Simulation summary

| Formula | Space group | System | Method | Remark | Result |
|---|---|---|---|---|---|
| tetragonal CuPdV2 | P4/mmm, No. 123 | Zn substitutional on Cu, substitution level 1/8 | r2SCAN | - | substitution energy -0.27 eV |
| Rh8Cr | - | (100) slab, slab thickness ca. 8 Å, Miller indices {110} in the underlying cubic lattice, Co substitution at the outermost Rh positions | r2SCAN | doubtful | work function 4.44 eV |
| beta-PbO2 (001) | - | 5.1 Å thick | PBEsol | - | surface energy 1.36 J/m2 |
| monoclinic Ni5Pt3Ge5Si3 | Cm, No. 8 | neutral Ni-on-Ge antisite (site 2 of 4), 32-atom simulation cell, with respect to the elemental phases | PBEsol | - | defect formation energy 1.45 eV |
| monoclinic AuAg5Pt9 | Cm, No. 8 | - | PBEsol | - | density 17.78 g/cm³; mean distance to the nearest neighbour 2.766 Å; lattice constant a 4.796 Å; lattice constant b 8.305 Å; lattice constant c 11.80 Å; β of the conventional cell 97.93 ° |
| tetragonal ordered Hf0.75Ti0.25Ir3 | P4/mmm, No. 123 | neutral missing Ir atom (site 1 of 5), calculated in a cell of 32 atoms | r2SCAN | - | density of states within about 0.4 eV of the Fermi level 0.740 states/eV per atom |
| GaAl3P2As2 | Amm2 | - | PBEsol+D3 | - | shear modulus (Hill average) 42.85 GPa; Young's modulus (Hill average) 109.5 GPa; Poisson's ratio (Hill average) 0.278; Vickers hardness (empirical estimate) 6.471 GPa; longitudinal speed of sound in a polycrystal 6.292 km/s; transverse speed of sound in a polycrystal 3.491 km/s |
| orthorhombic Ga5Ge | Cmmm, No. 65 | - | LDA | - | energy of formation 0.06 eV/atom |